short-circuited Al(111)/wurtzite Al<sub>0.67</sub>Sc<sub>0.33</sub>N(0001)/Al(111) capacitor, 8 cation planes thick, ordered alloy with zigzag chains of the rarer cation, fcc Al strained to fit the film, abrupt single-domain model, with 1/3 N added for each outermost cation at its top interface, polarized toward the top interface by TASK on r²SCAN+rVV10 geometries (remark: not checked against measurements; an electrode reconstructed; an electrode reconstructed in the reference capacitor) → change in electron barrier height at the top interface relative to the stoichiometric interface -0.33 eV
ferroelectric o-phase (Pca21) Hf<sub>0.5</sub>Zr<sub>0.5</sub>O<sub>2</sub> (001) layer between two grounded W (110) contacts, 8 cation layers, chemically ordered alloy, body-centered cubic W strained into lattice match with the film, sharp-interface monodomain model, P relative to Fm-3m fluorite, top-interface O excess of 1/2 per terminating cation, polarized from top to bottom by PBEsol on r²SCAN+rVV10 geometries (remark: not checked against measurements) → change in electron barrier height at the top interface relative to the stoichiometric interface 0.05 eV